First-principles data

[GGA-PBEsol] HgCd2S2Te in Imm2, (010) facet, thickness t = 12.9 Å: electron affinity (EA) = 4.53 eV
[GGA-PBEsol] NaRbS in P4/nmm, (100) facet, thickness t = 11.6 Å: electron affinity (EA) = 1.80 eV
[GGA-PBEsol] CuBaAs in I4_1md, (110) facet, thickness t = 7.8 Å: electron affinity (EA) = 2.94 eV
[r2SCAN+D3(BJ)-ATM] Ga4SeS3 in C2/m, freestanding sheet, layer number N = 1: electron affinity (EA) = 3.52 eV
[LDA+U] Mn2MgO8 in P-3m1, freestanding sheet, layer number N = 1: electron affinity (EA) = 6.56 eV
[vdW-DF3-opt2] PtHf2Se3Te3, freestanding sheet: electron affinity (EA) = 4.71 eV
[HISS+SOC] Zn2CdSe2Te in P3m1, (11-20) facet, thickness t = 8.4 Å: electron affinity (EA) = 3.57 eV
[GGA-PBEsol] CdK2GeO4 in I-4, (100) facet, thickness t = 11.8 Å: electron affinity (EA) = 3.51 eV
[HSE] Sn2Ge3C in Imm2, (100) facet, thickness t = 9.7 Å: electron affinity (EA) = 4.25 eV
[r2SCAN+rVV10] Ti3Pb2O8 in C2/m, (110) facet, thickness t = 5.3 Å: electron affinity (EA) = 2.76 eV
[HISS] orthorhombic perovskite GaYO3, (100) facet, thickness t = 8.3 Å: electron affinity (EA) = 2.73 eV
[r²SCAN] Mg2CaAsSb in P3m1, (11-20) facet, thickness t = 9.0 Å: electron affinity (EA) = 2.94 eV
[PBEsol+D3(BJ)] AlSb in P4_2/mnm, (100) facet, thickness t = 7.5 Å: electron affinity (EA) = 4.40 eV [measured: AlSb (zincblende, F-43m): electron affinity = 3.6 eV (300 K)]
[GGA-PBEsol] ZnBaGe, (11-20) thin film, t ≈ 9 Å, outermost Ba atoms replaced with Sr: electron affinity (EA) = 3.47 eV
[HSE] AgYSe2 in P-42_1m, (100) facet, thickness t = 9.9 Å: electron affinity (EA) = 4.18 eV
[rev-vdW-DF2] InSiTe3 in P-31m, freestanding sheet, layer number N = 1: electron affinity (EA) = 4.58 eV
[DFT-LDA] corundum-type Ga2O3, (0001) facet, thickness t = 9.0 Å: electron affinity (EA) = 4.52 eV [measured: Ga2O3 (β): electron affinity = 4 eV (bulk)]
[DFT-LDA] tetragonal YNbO4 in I41/a, (001) surface, 5.4 Å film: electron affinity (EA) = 3.27 eV
[BLYP] AuLiS2 in C2/m, (100) facet, thickness t = 6.7 Å: electron affinity (EA) = 4.96 eV
[mBEEF] YTlGeBr6 in P312, (11-20) surface, 14.4 Å film: electron affinity (EA) = 3.21 eV
[WC] CdMg5S6 in C2/m, (010) facet, thickness t = 11.1 Å: electron affinity (EA) = 3.20 eV
[SCAN+rVV10] Cs2BaCd2Te4 in C2/m, (010) surface, 9.4 Å film: electron affinity (EA) = 2.59 eV
[r2SCAN+rVV10] CoCl3 in C2/m, freestanding sheet, 3L: electron affinity (EA) = 5.46 eV
[GGA-PBEsol] ZnMgO2 in Pmmn, (100) facet, thickness t = 9.0 Å: electron affinity (EA) = 4.02 eV
[HISS] Ca2NCl in P6_3/mmc, (11-20) facet, thickness t = 9.0 Å: electron affinity (EA) = 1.54 eV
[r²SCAN] MnCa2O4 in Pbam, (010) facet, thickness t = 13.9 Å: electron affinity (EA) = 2.88 eV
[r²SCAN] BiNa2Rb in Fm-3m, (110) facet, thickness t = 11.3 Å: electron affinity (EA) = 2.31 eV
[HSE] In2AlAs3 in P63mc, (10-10) surface, 3.6 Å film: electron affinity (EA) = 3.28 eV
[GGA-PBEsol] Rb3BAs2 in C2/c, (110) facet, thickness t = 19.5 Å: electron affinity (EA) = 1.53 eV
[HSE12] AcOBr in P4/nmm, (100) facet, thickness t = 4.3 Å: electron affinity (EA) = 2.05 eV
[PBEsol+D3(BJ)] Ga2SeS in P-3m1, freestanding sheet, 2L: electron affinity (EA) = 3.89 eV
[r2SCAN+D4] Al2InNP2 in Imm2, (100) facet, thickness t = 5.6 Å: electron affinity (EA) = 4.28 eV